Computed values

Al_Zn-doped Zn2SnO4 (P4122) at 12.5% site fraction, 3.1×10²¹ Al/cm³, periodically repeated neutral dopants, site with 6 O neighbors, r2SCAN lattice constants of the pristine host, no SOC / LAK on r²SCAN geometries (remark: not checked against measurements) / dopant-induced CB edge shift (host-core reference) -0.173 eV / fraction of spectral weight preserved at the conduction band edge 99 % / percentage contribution of aluminum to the conduction band minimum (CBM) 2.2 %
InAs (F-43m) with Sn on 1.56% of the As sites (2.8×10²⁰ cm⁻³), periodic array of neutral dopants, at the undoped r2SCAN+rVV10 lattice, no spin-orbit coupling / LAK on r²SCAN geometries (remark: not checked against measurements; its carriers are neither clearly free nor bound) / dopant-induced CB edge shift (host-core reference) 0.045 eV / fraction of spectral weight preserved at the conduction band edge 98 % / percentage contribution of tin to the conduction band minimum (CBM) 0.5 % / energy of the minority-spin conduction band edge relative to the majority-spin edge 0.002 eV